Simulation summary

Formula & Case & Functional & Remark & Piezoelectric charge coefficient (d33) [pm/V] & Piezoelectric charge coefficient (d31) [pm/V] & Piezoelectric charge coefficient (d32) [pm/V] & Piezoelectric charge coefficient (d15) [pm/V] & Piezoelectric charge coefficient (d24) [pm/V] & d33,f piezo coefficient of a clamped thin film (c-axis direction) [pm/V] \\
\hline
polar orthorhombic HfO2 (space group Pca2_1) with 6.25% of the cations replaced by Ba and 12.5% by Nb & stress-free, one quasi-random Hf26Nb4Ba2O64 cell, single domain, axis 1 the long one and 3 along the polarization as counted from fluorite & r2SCAN meta-GGA & not checked against measurements & -1.4 & -8.8 & -3.8 & -7.0 & 5.7 & -4.66 \\
polar orthorhombic Hf0.5Zr0.5O2 (space group 29) with cation-site Tb at 18.8% and compensating O vacancies on 4.69% of the O sublattice & stress-free, one quasi-random Hf13Zr13Tb6O61 cell, single domain, axis 1 the long one and 3 along the polarization as counted from fluorite & r2SCAN+rVV10 & not checked against measurements; the polar phase is strongly distorted; a more distorted form of the stress-free polar phase is lower & -0.9 & 4.7 & -2.2 & 2.4 & 11.5 & -0.52 \\